First-principles data

According to DFT (PBE), IrPtSi<sub>2</sub> (P2<sub>1</sub>/m) (-1.5% biaxial strain parallel to (001)) has a distance from iridium to the furthest atom in its first coordination sphere of 3.043 Å and an out-of-plane strain ε<sub>⊥</sub> for the (001) orientation of 1.305 %.
At the DFT (r2SCAN) level, PtSn4-type IrSn<sub>4</sub> (+0.75% biaxial strain parallel to (001)) shows a distance from iridium to the furthest atom in its first coordination sphere of 2.772 Å and an out-of-plane strain ε<sub>⊥</sub> for the (001) orientation of -0.514 %.
At the DFT (r2SCAN) level, W<sub>2</sub>IrPt (Pmm2) (+2% axial strain in the [010] direction) shows a distance from iridium to the furthest atom in its first coordination sphere of 2.821 Å and an average lateral strain of -0.463 %.
At the DFT (PBE) level, IrIn<sub>2</sub> (Fddd) (+1.6% biaxial strain parallel to (010)) shows a distance from iridium to the furthest atom in its first coordination sphere of 2.892 Å and an out-of-plane strain ε<sub>⊥</sub> for the (010) orientation of -1.453 %.
At the DFT (PBE) level, TaIr3O8 (Cmmm) (-1.5% uniaxial strain along [001]) shows a distance from iridium to the furthest atom in its first coordination sphere of 2.078 Å and an average lateral strain of 0.602 %.
According to DFT (PBEsol), Ir2Co5Ni (C2/m) (-1.6% uniaxial strain along [100]) has a distance from iridium to the furthest atom in its first coordination sphere of 2.586 Å and an average lateral strain of 0.406 %.
At the DFT (r2SCAN) level, IrMoO<sub>5</sub> (Amm2) (+2.4% biaxial strain parallel to (001)) shows a distance from iridium to the furthest atom in its first coordination sphere of 2.049 Å and an out-of-plane strain ε<sub>⊥</sub> for the (001) orientation of -0.890 %.
According to DFT (PBEsol), MnIr<sub>3</sub> (Cmcm) (-2% biaxial strain parallel to (001)) has a distance from iridium to the furthest atom in its first coordination sphere of 2.672 Å and an out-of-plane strain ε<sub>⊥</sub> for the (001) orientation of 1.258 %.
According to DFT (PBEsol), SrYIr<sub>4</sub>C<sub>4</sub> (F222) (P = 6 GPa) has a distance from iridium to the furthest atom in its first coordination sphere of 2.174 Å and a relative volume variation of -2.664 %.